Computed values

Formula	Symmetry	Case	Theory	Remark	Result
La2Fe2Al2C	C2/m, monoclinic	(010) slab, t_film = 8.4 Å	DFT-LDA	doubtful: it includes the strain energy of another functional's geometry	E_surf 1.81 J/m2
TiNbSi4	C2/m, monoclinic	(100) slab, t_film = 20.4 Å	GGA-PBEsol	-	electron work function 4.39 eV
ZrSnO4	C2/c	-	HSE	-	computed minimum direct energy gap 5.303 eV
Y2Cu2O5	C2/m, monoclinic	-	MACE-MPA-0 (machine-learned potential)	-	incompressibility 132 GPa
RbNbCl6	R-3, rhombohedral	(11-20) slab, t_film = 9.4 Å	r²SCAN	-	ionization potential 7.83 eV
Sc2SbBi	Pbcm	(010) surface, 10.8 Å film	optB86b-vdW	doubtful: it includes the strain energy of another functional's geometry	E_surf 1.02 J/m2
TaNb4Mo5	P4/mmm, tetragonal	-	SevenNet-l3i5 (machine-learned potential)	-	frequency of the lowest Γ-point optical mode (negative values denote imaginary frequencies) 44.43 cm⁻¹
BaRuIrAs2	-	(100) film, ca. 8 Å thick, outermost ruthenium exchanged for copper	GGA-PBEsol	-	average distance from each atom to its closest neighbor 2.541 Å; out-of-plane distance between the outermost atoms 7.094 Å; substituent–host NN distance in the slab 2.324 Å